First-principles data

| crystal | space group | method | remark | calculated band gap [eV] |
|---|---|---|---|---|
| Tl<sub>2</sub>AgF<sub>6</sub> | P4<sub>2</sub>/mnm | DFT-HSE06 | - | 0.00 |
| Tl<sub>2</sub>Ca<sub>2</sub>RuO<sub>6</sub> | C2/m | DFT-HSE06 | - | 0.00 |
| Ba<sub>2</sub>Cu<sub>2</sub>CoAmO<sub>7</sub> | Pmmm | r2SCAN+U | - | 0.00 |
| K4CrO4 | P-1 | DFT-HSE06 | - | 3.02 |
| RbEuPSe4 | P21/m | DFT-HSE06 | - | 1.55 |
| AgNi(SO<sub>4</sub>)<sub>2</sub> | C2/m | DFT-HSE06 | - | 1.31 |
| ErCrO4(OH) | P21/c | DFT-HSE06 | 4f levels left out | 3.86 |
| CsRbGeCl4 | I4mm | r2SCAN+rVV10 | - | 1.67 |
| MnO(PO<sub>4</sub>) | C2/c | DFT-HSE06 | - | 2.21 |
| MgTi<sub>3</sub>V<sub>5</sub>O<sub>16</sub> | P1 | DFT-HSE06 | - | 1.42 |
| Mg<sub>2</sub>IrSb | P6<sub>3</sub>/mmc | DFT-HSE06 | - | 0.00 |
| GdMo<sub>5</sub>O<sub>8</sub> | P2<sub>1</sub>/c | DFT-HSE06 | - | 1.50 |